Crystal  Space group  System  Method  Remark  Substitutional energy [eV]
Y3Cu2Ga9  C2/m  Pb substituting for Ga (6-fold site), 1 in 18  r2SCAN meta-GGA  -  1.01
VPt2Se4Te2  C2/m  Bi substituting for Te, 1 in 6  SevenNet-l3i5 (machine-learned potential)  doubtful: it includes the strain energy of another functional's geometry  0.19